{"formula": "interstitial O at the asymmetric 86° grain boundary (8 -9 1 5)/(4 -3 -1 -15) in hcp Ru", "case": "site ranked 89 of 143 from the most stable by a learned potential, 0.97 solute atoms per nm²", "xc": "RPBE", "remark": "not checked against measurements; may depend on the cell's size", "energy of segregation from the most favorable bulk Ru site (negative for exothermic segregation) [eV]": -0.77}